At the GGA-PBE level, trigonal AlBGaP₃ in P3m1, trigonal shows a hole mass (harmonic mean over directions) of 0.280 m_e.

At the GGA-PBEsol level, orthorhombic InCl (indium(I) chloride) in Cmcm, orthorhombic shows a hole mass (harmonic mean over directions) of 0.301 m_e, a shear modulus (Hill average) of 8.40 GPa, a Young's modulus (Hill average) of 22.34 GPa, a Poisson's ratio (Hill average) of 0.330 and a longitudinal speed of sound in a polycrystal of 2.702 km/s.

At the LDA (VWN) level, 2H-SnS2 in P-3m1 (-3% biaxial strain in the (0001) plane, other dimensions held) shows a hole mass (harmonic mean over directions) of 0.494 m_e.

According to PBEsol+D3, rutile MgF2 in P42/mnm (+2% uniaxial strain along [001], other dimensions held) has a hole mass (harmonic mean over directions) of 3.040 m_e, an energy relative to the unstrained cell of 2.684 meV/atom and a uniaxial stress, positive in tension of 3.708 GPa.

At the AM05 level, ZnSe (zinc selenide) ((001) biaxial strain, ε = -1.5%) shows a hole mass (harmonic mean over directions) of 0.237 m_e, an energy relative to the unstrained cell of 2.263 meV/atom and a mean in-plane stress, positive in tension of -1.075 GPa. When unstrained ZnSe (zincblende, F-43m) is measured, the hole mass is 0.6 m_e.

At the PBE+D3(BJ) level, rhombohedral BaCO₃ (barium carbonate) in R3m, rhombohedral (+1.5% axial strain in the [0001] direction) (remark: doubtful) shows a hole mass (harmonic mean over directions) of 2.553 m_e.

According to GGA-PBEsol, Na2BeO2 in I4/mmm (remark: doubtful) has a hole mass (harmonic mean over directions) of 2.133 m_e.

According to LDA, 2H-CuGaO2 in P63/mmc (remark: doubtful) has a hole mass (harmonic mean over directions) of 3.331 m_e.

According to GGA-PBE, beta-lithium nitride in P6₃/mmc, hexagonal has a hole mass (harmonic mean over directions) of 1.075 m_e.

According to optB88-vdW, cubic zinc sulphide ((001) biaxial strain, ε = +1.5%) has a hole mass (harmonic mean over directions) of 0.378 m_e, an energy relative to the unstrained cell of 2.133 meV/atom and a mean in-plane stress, positive in tension of 1.237 GPa. In the lab, unstrained ZnS (zincblende, F-43m) shows a hole mass of 0.59 m_e (300 K).

At the GGA-PBEsol level, zinc-blende Si₀.₅Ge₀.₅ in F4̄3m, cubic (at a pressure of 1.5 GPa) shows a hole mass (harmonic mean over directions) of 0.151 m_e.

According to GGA-PBE, LaYO3 in P3m1 (at 6 GPa) has a hole mass (harmonic mean over directions) of 1.097 m_e.

According to revTPSS, GaAlN2 in P3m1 (on the lattice of InAlN2) has a hole mass (harmonic mean over directions) of 0.414 m_e.

At the GGA-PBE level, GaP (gallium phosphide) ((001) biaxial strain, ε = +1.6%) shows a hole mass (harmonic mean over directions) of 0.182 m_e, an energy relative to the unstrained cell of 4.307 meV/atom and a mean in-plane stress, positive in tension of 2.021 GPa. When unstrained GaP (F-43m) is measured, the hole mass is 0.5 m_e (mean value).

At the r²SCAN level, chalcopyrite lithium gallium telluride shows a hole mass (harmonic mean over directions) of 0.378 m_e.

At the GGA-PBEsol level, Cs3RbH4 in Pm-3m shows a hole mass (harmonic mean over directions) of 0.574 m_e, a shear modulus (Hill average) of 7.76 GPa, a Young's modulus (Hill average) of 18.76 GPa, a highest zone-centre vibration of the computed cell of 523.1 cm⁻¹, an energy of mixing from CsH and RbH in the Fm-3m structure of 7.87 meV/atom and a Poisson's ratio (Hill average) of 0.208.

According to GFN1-xTB (tight binding), zinc-blende copper(I) chloride has a hole mass (harmonic mean over directions) of 2.398 m_e. As measured, it has a hole mass of 2 m_e (from emission band temperature shift, exciton-electron collision emission).

At the GGA-PBEsol level, GeSiO4 in Cmmm shows a hole mass (harmonic mean over directions) of 1.266 m_e, a shear modulus (Hill average) of 168.7 GPa, a Young's modulus (Hill average) of 417.0 GPa, a Poisson's ratio (Hill average) of 0.236, a longitudinal speed of sound in a polycrystal of 9.582 km/s and a transverse speed of sound in a polycrystal of 5.635 km/s.

According to vdW-DF-C09, rhombohedral NaN₃ (sodium azide) in R3̄m, rhombohedral (input structure in space group R3̄m) has a hole mass (harmonic mean over directions) of 2.048 m_e, an elastic constant C11 of 35.00 GPa, an elastic constant C12 of 14.59 GPa, an elastic constant C13 of 22.49 GPa and an elastic constant C33 of 105.0 GPa.

At the PBE+D3 level, hexagonal ordered Ge₀.₅Si₀.₅C in P6̄m2, hexagonal (ε = -3% along [11̄00], all other strain components zero) (remark: doubtful) shows a hole mass (harmonic mean over directions) of 0.558 m_e.

At the GGA-PBEsol level, ScInN2 in R-3m (+5.4% shear strain between [0001] and [1-100]) (remark: doubtful) shows a hole mass (harmonic mean over directions) of 0.401 m_e.